Simulation summary

* Ti4MoCo3 [No. 123]: DFT-r2SCAN E_form -0.32 eV atom⁻¹
* forsterite (magnesium orthosilicate) [No. 62]: DFT-r2SCAN maximum directional lattice thermal conductivity at room temperature from the Boltzmann transport equation with r2SCAN 13.91 W m-1 K-1